Si(100)-(2×1), with one H on each dimer atom, reaction Si-H* + HfI4 → Si-HfI3* + HI (ligand exchange on a hydrogen-ended surface), 1.18 nm² cell by transition-state theory on HSE06-D3(BJ)//r²SCAN+rVV10 (remark: not checked against measurements) → log10 of the rate constant in s⁻¹ from the adsorbed state at 300 °C 0.8, log10 of the rate constant in s⁻¹ from the adsorbed state at 400 °C 2.7
H/Si(001)-(2×1) with unrebonded SB-type steps, reaction H* + H* → H2(g) (recombinative desorption) at two neighbouring atoms of a step's edge (Si-H and Ge-H), cell cross-section 4.73 nm² parallel to the surface by transition-state theory on HSE06-D3(BJ)//r²SCAN+rVV10 with a ωB97M-V cluster correction (remark: r2SCAN+rVV10 missed its lab check on barriers; a spin crossing wasn't calculated; a state with two lone dangling bonds may have a lower, spin-polarized form) → log₁₀ of the first-order rate constant for barrier crossing at 400 °C, in s⁻¹ -4.4, log₁₀ of the first-order rate constant for barrier crossing at 600 °C, in s⁻¹ -0.1, log₁₀ of the first-order rate constant for barrier crossing at 800 °C, in s⁻¹ 2.6, log₁₀ of the first-order rate constant for barrier crossing at 1000 °C, in s⁻¹ 4.5
silanol-terminated SiO₂(101) in the α-cristobalite structure, α_OH = 4.9 OH/nm² (single silanols only), reaction O-Hf(C5H5)(NMe2)2* + H2O → O-Hf(NMe2)2(OH)* + CpH (co-reactant's ligand exchange; following O-H* + HfCp(NMe2)3 → O-Hf(C5H5)(NMe2)2* + HNMe2; the grafted Hf is bonded to one O of the surface), cell cross-section 1.63 nm² parallel to the surface by transition-state theory on HSE06-D3(BJ)//r²SCAN+rVV10 (remark: r2SCAN+rVV10 missed its lab check on barriers; a higher saddle may lie on the way) → log10 of the rate constant in s⁻¹ from the adsorbed state at 300 °C 4.3, log10 of the rate constant in s⁻¹ from the adsorbed state at 400 °C 5.6
beta-Si₃N₄ (0001) surface, 6.0 NH₂/nm² + 6.0 NH/nm², reaction N-H* + N-SiCl3* → (N)2SiCl2* + HCl (later ligand exchange; following N-H* + SiCl4 → N-SiCl3* + HCl; the grafted Si is bonded to one NH of the surface), cell cross-section 1.50 nm² parallel to the surface by transition-state theory on RPBE//r²SCAN+rVV10 (remark: r2SCAN+rVV10 missed its lab check on barriers) → log₁₀ of the first-order rate constant for barrier crossing at 100 °C, in s⁻¹ -21.1, log₁₀ of the first-order rate constant for barrier crossing at 200 °C, in s⁻¹ -14.1, log₁₀ of the first-order rate constant for barrier crossing at 300 °C, in s⁻¹ -9.6, log₁₀ of the first-order rate constant for barrier crossing at 400 °C, in s⁻¹ -6.4